Calculated properties

We ran HSE06 on CdZnSi2As4 [I-4] and found that its computed smallest direct band-gap energy E_g,dir is 1.69 eV and its computed energy gap including spin-orbit interaction is 1.62 eV.
We ran r²SCAN on the (010) surface plane of Re2Fe3Al4 [C2/m] and found that its WF is 4.54 eV.
When Ba8PrCr7F40 [P1] is calculated with r2SCAN+U, the heat of formation is -3.68 eV/atom.
We ran r²SCAN on Lu3B5O12 [Pmna] and found that its dimensionless Fröhlich parameter α (electrons) is 2.64, its large electron polaron binding energy is 226.6 meV, its large-polaron mass m_pol (electrons) is 1.822 mₑ, its high-frequency dielectric constant ε_∞ used in the polaron model is 3.44, its ε_static (polaron model input) is 9.8 and its average energy of the polar LO modes is 83 meV.
We ran r²SCAN on CuS2 [Pnnm] and found that its computed bandgap is 0.00 eV. Experiment gives CuS2 (pyrite, Pa-3) a band gap of 0 eV (a metal, no gap).
We ran r2SCAN, against HSE06's band edges on a Ni substitutional on Cu in stannite-type Cu2ZnGeS4 and found that its donor depth below E_c is 0.97 eV, its ionisation energy of the defect's deepest level with respect to the closer band edge is 0.67 eV and its dopant acceptor level above the VBM is 1.48 eV.
We ran PBEsol on the (102) surface plane of Ca3Au3In [Pnma] and found that its WF is 3.34 eV.
We ran r²SCAN on a dilute Mg solute in ScHf5N5 [C2/m] and found that its solution energy of Mg on the Hf site is 0.85 eV, its solution energy of Mg on the Hf site at saturation is 0.85 eV and its Mg_Hf defect relaxation volume ΔV_rel is -1.5 Å^3.
We ran r²SCAN on Ti2VC3 [Pnma] and found that its surface energy of the most stable facet and termination in the C-rich limit is 1.50 J m-2 and its work function Φ for the most stable facet and termination at the C-rich limit is 4.08 eV.
We ran r²SCAN on Th3Pd2Cu [P21/m] and found that its G is 21 GPa and its Young's modulus is 60 GPa.
When PtBi2 [P31m] is calculated with r²SCAN, the total magnetic moment per atom is 0.00 μB per atom.
We ran r²SCAN on the (51-2) surface plane of K8LiAg7Bi8Cl40 [C2] (remark: perhaps lowered by a distortion) and found that its E_surf is 0.14 J m-2.